gaseous GaMe2(OtBu), name: (tert-butoxo)dimethylgallium
functional: r2SCAN-D4//ωB97X-D3(BJ)
remark: not checked against measurements; the ion is at best metastable
adiabatic EA: 0.16 eV
first VDE of the corresponding monoanion: 1.07 eV

H interstitial near the amorphous HfO2/amorphous In2O3 interface, 1.7 Å from interface 2 in a-In2O3, bonded to 1 O for q = +1 and to 2 In for q = -1
functional: HSE06 hybrid DFT
remark: one site in one model; one charge is only metastable; this method missed its lab check; includes rebonding
mass-weighted structural difference between the equilibrium geometries in charge states +1 and -1: 11.1 amu^½ Å

splitting of cyclo[CH(SiI3)CHCHCHCH] into cyclo[CH(SiI2)CHCHCHCH] and atomic iodine on silicon-terminated IrSi(011) (all species adsorbed, axes b < a < c)
functional: RPBE//rev-vdW-DF2
forward activation barrier from the adsorbed reactant: 1.05 eV
apparent activation barrier, referenced to the gas-phase reactant: 0.55 eV

β-Si3N4(0001) surface terminated with 6.0 OH nm⁻² and 6.0 NH nm⁻², reaction Ru(chd)(CO)3 → Ru(chd)(CO)2* + CO (Ru(chd)(CO)3 = tricarbonyl(1,3-cyclohexadiene)ruthenium), 10 Pa gas pressure, 1.50 nm² cell
functional: transition-state theory on HSE06-D3(BJ)//r2SCAN+rVV10
remark: r2SCAN+rVV10 missed its lab check on sticking probabilities; the slab has a lower form
base-10 logarithm of the per-site net rate in s⁻¹ at 150 °C, assuming no competing reactions: -12.2
base-10 logarithm of the per-site net rate in s⁻¹ at 250 °C, assuming no competing reactions: -10.1
base-10 logarithm of the per-site net rate in s⁻¹ at 350 °C, assuming no competing reactions: -8.6
base-10 logarithm of the per-site net rate in s⁻¹ at 450 °C, assuming no competing reactions: -7.5

Al(iPr-amd)Cl2 adsorbed on Al/Co-terminated CoAl(110), iPr-amd: N,N'-diisopropylacetamidinate
functional: rev-vdW-DF2
remark: the program warned about an electronic state
longest C-C bond length in the adsorbate: 1.54 Å
d(Al–N) in the adsorbate: 2.08 Å
longest C-N bond length in the adsorbate: 1.51 Å
longest Al-Cl bond length in the adsorbate: 2.31 Å

fcc Cu(100) under a thin melt-quenched Al layer, layer of 26 atoms per nm², mean of 2 samples, 102 Å² surface cell
functional: r2SCAN + Boltzmann transport
remark: this method missed its lab check; a learned potential made the layer; so thin a layer can crystallize, which makes the result depend on the cell
degree of diffuse electron scattering, 1 - p (0 when purely specular): 0.387
resistivity increase due to surface scattering times film thickness, per surface, for thick films: 4.42 μΩ cm nm

LaSn (Cmcm, orthorhombic), crystal structure from r2SCAN, cell edges c, a, b in order of increasing length
functional: DFT (PBEsol)
areal ballistic conductance for transport normal to the (001) plane: 0.528 ×10¹⁵ S/m²
areal ballistic conductance for transport normal to the (100) plane: 0.158 ×10¹⁵ S/m²
areal ballistic conductance for transport normal to the (010) plane: 0.271 ×10¹⁵ S/m²
areal ballistic conductance for transport normal to the (110) plane: 0.176 ×10¹⁵ S/m²
areal ballistic conductance for transport normal to the (101) plane: 0.398 ×10¹⁵ S/m²
areal ballistic conductance for transport normal to the (011) plane: 0.498 ×10¹⁵ S/m²

(10-14) CoCl2 surface, ligand transfer Cl* + Zn(C2H5)2 → C2H5* + ZnCl(C2H5), which hands C2H5 to a top Co atom (originally bonded to 5 Cl), 1.49 nm² slab cell
functional: r2SCAN+rVV10
remark: not checked against measurements; its electronic state is in doubt
ΔE_r from isolated reactants to desorbed products: 0.81 eV
ΔE_rxn (separated reactants → adsorbed products, before desorption): -0.49 eV
desorption energy of the volatile product: 1.30 eV

tetragonal P42/nmc phase of HfO2 with Y (6.25% of cation sites) and Ti (3.12% of cation sites), charge-balanced by vacancies on 1.56% of the O sublattice, 0 GPa, Hf29Y2TiO63 quasirandom supercell, single configuration
functional: HSE06 hybrid DFT
remark: not checked against measurements; the tetragonal cell is distorted, and is tetragonal only on average
ε_∞ (mean): 4.42

Zr-doped Σ9 (221)[1-10] symmetric tilt grain boundary of fcc Cu, solute replacing Cu at 2.2 Å from the GB plane, coverage of 1 atom per 0.77 nm²
functional: r2SCAN meta-GGA
remark: this method missed its lab check
segregation energy ΔE_seg from a bulk Cu substitutional site (negative if bound): -0.25 eV

polar orthorhombic (Pca21) ZrO2 with Ti on 12.5% of the cation sites, (111) film at +2% biaxial strain, one quasi-random Zr28Ti4O64 cell
functional: r2SCAN+rVV10
remark: not checked against measurements; the polar phase is strongly distorted
mean static relative permittivity at constant strain: 35.3
static dielectric constant perpendicular to the film plane at constant strain: 37.7
ε_∞ (mean): 5.18
static dielectric constant along the long a axis at fixed strain: 23.0
ε_b at fixed strain (static): 37.7
polar-axis (c) static dielectric constant, strain-clamped: 45.2

ring fragment cyclo[CH(SiI2)CHCHCHCH] adsorbed on the Si-terminated Mo3Si(110) facet
functional: RPBE//rev-vdW-DF2
remark: the same calculation in rev-vdW-DF2 missed its lab check
formation energy ΔE_f with respect to gaseous HI, SiH4, CH4 and H2: 4.72 eV